We ran MACE-MPA-0 (machine-learned potential) on Sn4SiGe5 (Imm2) (-3% biaxial strain in the (010) plane) and found that its strain energy is 13.29 meV atom⁻¹ and its direction-averaged in-plane stress σip (positive for tension) is -2.613 GPa. We ran r²SCAN+D4 on Ba4SeTe3 (#47) ((001) biaxial strain, ε = -2.4%) and found that its strain energy is 16.69 meV atom⁻¹ and its direction-averaged in-plane stress σip (positive for tension) is -1.674 GPa. When GeSi3 (#148) (-0.5% uniaxial strain parallel to [0001]) is calculated with Tersoff (force field), the strain energy is 0.162 meV atom⁻¹ and the uniaxial stress (+ tensile, − compressive) is -0.550 GPa. When Ag2InBS4 (#82) ((001) biaxial strain, ε = +2%) is calculated with rMS-RPBEl, the strain energy is 3.035 meV atom⁻¹ and the direction-averaged in-plane stress σip (positive for tension) is 1.204 GPa. We ran PET-OMAD-S+D3(BJ) (machine-learned potential) on K4ZnSb2 (#166) ((10-10) biaxial strain, ε = -1%) and found that its strain energy is 0.757 meV atom⁻¹ and its direction-averaged in-plane stress σip (positive for tension) is -0.334 GPa. We ran SevenNet-l3i5 (machine-learned potential) on TaCo2B2 (I4/mmm) (-2.25% biaxial strain in the (110) plane) and found that its strain energy is 16.25 meV atom⁻¹ and its direction-averaged in-plane stress σip (positive for tension) is -12.12 GPa. We ran HSE on HgTe (P42/mnm) (+0.5% biaxial strain in the (001) plane) and found that its strain energy is 0.305 meV atom⁻¹ and its direction-averaged in-plane stress σip (positive for tension) is 0.261 GPa. When RbLi2SbBr6 (#148) ((0001) biaxial strain, ε = -1.6%) is calculated with vdW-DF-cx, the strain energy is 1.993 meV atom⁻¹ and the direction-averaged in-plane stress σip (positive for tension) is -0.653 GPa.